## Ba2CoGa (space group R3m, #160)
LDA results
formation energy per atom: -0.14 eV/atom

## Ga2AlBAs4 (space group P3m1, #156)
HSE results
formation energy per atom: -0.23 eV/atom

## InSeF (space group P63mc, #186)
SevenNet-0 (machine-learned potential) results
formation energy per atom: -1.27 eV/atom

## TiCuZn (space group P63/mmc)
MS2 results
remark: doubtful: it includes the strain energy of another functional's geometry
formation energy per atom: -0.17 eV/atom

## BaCa2LaAu (space group P4/mmm)
optB88-vdW results
remark: doubtful: it includes the strain energy of another functional's geometry
formation energy per atom: -0.31 eV/atom

## Sn3ZnO4 (space group Amm2, #38)
rVV10 results
formation energy per atom: -1.35 eV/atom

## BaGa2H2 (space group P-3m1, #164)
r²SCAN results
formation energy per atom: -0.55 eV/atom

## Ca2Li3Ga (space group Cm, #8)
r²SCAN results
formation energy per atom: -0.17 eV/atom

## Ag2NaIrH6 (space group Fm-3m, #225)
GGA-PBEsol results
formation energy per atom: 0.05 eV/atom

## ordered Hf0.5Ti0.5Al2 (space group F-43m, #216)
r²SCAN results
formation energy per atom: -0.45 eV/atom

## LaIrP (space group P63/mmc)
SevenNet-0 (machine-learned potential) results
formation energy per atom: -1.18 eV/atom

## CuAuZnSnSe4 (space group I-4, #82)
PET-MAD-S 1.6 (machine-learned potential) results
formation energy per atom: -0.37 eV/atom

## Sc2ZrN3 (space group Immm)
BEEF-vdW results
formation energy per atom: -1.87 eV/atom

## Pd5Ge (space group C2/m, #12)
optB88-vdW results
remark: doubtful: it includes the strain energy of another functional's geometry
formation energy per atom: -0.24 eV/atom

## Rb2NaNbSe4 (space group I-42m)
SevenNet-0 (machine-learned potential) results
formation energy per atom: -1.07 eV/atom

## Zr2AgAl2 (space group P4/mbm, #127)
PET-OMat-S (machine-learned potential) results
formation energy per atom: -0.39 eV/atom

## TaMn (space group Pm-3m, #221)
PET-OMat-S (machine-learned potential) results
formation energy per atom: -0.29 eV/atom

## SnGe4C (space group I-4m2, #119)
r²SCAN results
formation energy per atom: 0.51 eV/atom

## PbZn3S2Se2 (space group Cmm2, #35)
HSE results
formation energy per atom: -0.70 eV/atom

## CoPtGe (space group F-43m)
HSE results
remark: doubtful: a missing or small moment may come from starting with too little spin, or none
formation energy per atom: -0.08 eV/atom

## CaPd2SiAs (space group I4mm, #107)
LDA results
formation energy per atom: -0.87 eV/atom

## ordered CaMg0.5Zn1.5 (space group R-3m, #166)
BLYP results
formation energy per atom: -0.30 eV/atom

## ordered YAl0.5Ga0.5WO6 (space group P-3, #147)
GGA-PBEsol results
formation energy per atom: -2.63 eV/atom

## Pb2AlTaO6 (space group Pmm2, #25)
MACE-MPA-0 (machine-learned potential) results
formation energy per atom: -2.35 eV/atom